First-principles data

Within DFT-LDA, SrAl2HfO6 (Imm2) (remark: doubtful: it includes the strain energy of another functional's geometry) is found to have an E_f of -3.57 eV/atom.
Ca2SbF (R-3m, No. 166) was studied in PET-MAD-S 1.6 (machine-learned potential), where its E_f equals -1.97 eV/atom.
Al3B3As4P2 (Amm2, No. 38) was studied in PBE+D3(BJ), where its E_f equals 0.41 eV/atom.
Within DFT (PBE), PbPtH6 (R-3m, No. 166) is found to have an E_f of 0.10 eV/atom.
Within rVV10, FeSbS2Se2 (P-6m2, No. 187) (remark: not the ground state) is found to have an E_f of -0.06 eV/atom.
carborundum (Cm, No. 8) was studied in WC (remark: doubtful: it includes the strain energy of another functional's geometry), where its E_f equals 0.20 eV/atom. Experiment gives SiC (phase not stated) a formation enthalpy of -65.3 kJ/mol, or -0.338 eV/atom (298 K, marked uncertain).
Within MACE-MPA-0 (machine-learned potential), Zr3Si3N8 (Imm2, No. 44) is found to have an E_f of -1.03 eV/atom.
Within MS2, SnCdS2 (P4/mmm) (remark: doubtful: it includes the strain energy of another functional's geometry) is found to have an E_f of -0.46 eV/atom.